Calculated properties

[GGA-PBE] GaAl2NP2 (P3m1, no. 156), in the GaAl2NAs2 lattice: calculated VBM–CBM gap = 0.00 eV
[GGA-PBEsol] GeSi2O6 (C2, no. 5), biaxial ε_∥ = +1.5%, (010) plane: calculated VBM–CBM gap = 4.27 eV
[HSE06@PBE] InGa2AlO6 (R3), -0.75% uniaxial strain along [1-100]: calculated VBM–CBM gap = 4.62 eV
[GGA-PBE] CoNiPI (P3m1), on the lattice of CoNiPBr: calculated VBM–CBM gap = 0.00 eV